First-principles data

hexagonal GeO2, Ni replacing Ge, 16.7% Ni by r²SCAN0 => calculated largest E_g near the Fermi energy 1.834 eV, calculated gap between the highest occupied and lowest unoccupied levels 1.834 eV, total spin magnetic moment of the cell 4 μ_B, max. atomic spin moment m_s 2.151 μ_B [expt.: undoped GeO2 (hexagonal, quartz type, P3121): band gap 6.6 eV]